First-principles data

Compound, Case, Theory, Remark, Result
a free-standing (-111) film of 6 cation layers cut from monoclinic (P21/c) Hf0.5Zr0.5O2, "Hf and Zr in alternate planes, bare, doped with 1 Si for Hf per 44 Å² cell, dopants in the second cation layer", r2SCAN on r2SCAN+rVV10 geometries, not checked against measurements, dissolution energy of SiO2 (α-cristobalite) with formation of monoclinic HfO2 2.133 eV per Si; change in vacuum-level discontinuity on dopant incorporation (surface near the dopants minus remote surface) -0.40 eV
freestanding (-111)-oriented monoclinic HfO2 (P21/c) thin film with a thickness of 6 cation layers, "bare, doped with 1 Si for Hf per 44 Å² cell, dopants in the middle layers", r2SCAN+rVV10, not checked against measurements, dissolution energy of SiO2 (α-cristobalite) with formation of monoclinic HfO2 2.142 eV per Si; absolute change in vacuum-level offset upon doping 0.08 eV
"substrate-free ZrO2 film with a thickness of 6 cation layers, cut parallel to the (001) plane of the polar Pca21 crystal", "polar axis along c, 1×2 supercell (53 Å²) with 2 OH⁻ adsorbed on the positive surface and 2 H⁺ on the negative, 1 Si substituting for Zr in the negative surface's outermost cation layer", r2SCAN on r2SCAN+rVV10 geometries, not checked against measurements, dissolution energy of SiO2 (α-cristobalite) with formation of monoclinic ZrO2 -0.637 eV per Si